DFT results

| formula | case | functional | shortest C–Cl bond distance [Å] | longest C–Cl bond length [Å] | d(C-H) [Å] | C–C separation [Å] |
|---|---|---|---|---|---|---|
| gaseous C2HCl3 | name: trichloroethylene | ωB97X-D3(BJ) | 1.708 | 1.718 | 1.081 | 1.326 |